Simulation summary

* PdGeBi (#12), (100) surface, film thickness 4.4 Å: r²SCAN work function Φ 4.06 eV
* Ti2NbRh3 (#123), (110) surface, film thickness 4.1 Å: rMS-RPBEl work function Φ 4.06 eV